First-principles data

compound, space group, case, theory, remark, defect formation energy [eV]
Ga3Al3P4As2, "P-4m2, tetragonal", "neutral Al monovacancy (next to 4 P), relative to the pure elements, supercell of 24 atoms", HSE06, doubtful: it includes the strain energy of another functional's geometry, 5.8
SnGeSe2, "Cm, monoclinic", "neutral Se self-interstitial, relative to the pure elements, supercell of 48 atoms", vdW-DF3-opt1, doubtful: it includes the strain energy of another functional's geometry, 2.0
Sc2RhIn8, P4/mmm, "neutral In vacancy (site 1 of 3), 33-atom cell, from the pure elements", PBEsol, -, 0.7
Mg2ScTi3S8, "R-3m, rhombohedral", "neutral Ti monovacancy, relative to the pure elements, supercell of 28 atoms", PET-OMat-S (machine-learned potential), -, 3.4
In3Ga2Al3P8, Pm, "neutral P vacancy (site 4 of 8), 32-atom cell, from the pure elements", PET-OMat-S+D3(BJ) (machine-learned potential), -, 2.1
Mg14CuAl, "P-6m2, hexagonal", "neutral Mg monovacancy (next to 2 Cu and 10 Mg), relative to the pure elements, supercell of 48 atoms", PET-OMat-S (machine-learned potential), -, 0.7
RbTlS, R3m, "neutral Tl-on-Rb antisite, 36-atom cell, from the pure elements", r²SCAN, -, 1.2
MoSn3S4Te4, "Cm, monoclinic", "neutral Mo antisite on the Sn site (3-fold site), relative to the pure elements, supercell of 24 atoms", AM05, doubtful: it includes the strain energy of another functional's geometry, -0.7
La2RhNi3Si4, "P-4m2, tetragonal", "neutral La self-interstitial, relative to the pure elements, supercell of 30 atoms", r²SCAN, -, 5.0
NaMnBi, "P4/nmm, tetragonal", "neutral Bi monovacancy, relative to the pure elements, supercell of 24 atoms", PBEsol, -, 2.4
Ti2MoAl5, "P4/mmm, tetragonal", "neutral Ti antisite on the Al site (next to 8 Al and 4 Mo), relative to the pure elements, supercell of 32 atoms", TM, doubtful: it includes the strain energy of another functional's geometry, -0.5
Y5Pt2Ag, I4/mcm, "neutral Pt vacancy, 32-atom cell, from the pure elements", HSE06, doubtful: it includes the strain energy of another functional's geometry, 3.6
Fe6Co2PdNi3, "P2/m, monoclinic", "neutral Ni antisite on the Fe site (next to 3 Co, 4 Fe, 3 Ni and 2 Pd), relative to the pure elements, supercell of 24 atoms", WC, doubtful: it includes the strain energy of another functional's geometry, -0.2
GaAlS2Se, "Cm, monoclinic", "neutral S monovacancy (2-fold site), relative to the pure elements, supercell of 30 atoms", HSE06, doubtful: it includes the strain energy of another functional's geometry, 2.0
Ta2VMoC2, P3m1, "neutral V-on-Mo antisite, 24-atom cell, from the pure elements", r2SCAN+SOC, doubtful: it includes the strain energy of another functional's geometry, -0.5
Nb5WC3, "P3m1, trigonal", "neutral C self-interstitial, relative to the pure elements, supercell of 36 atoms", r²SCAN, -, -1.0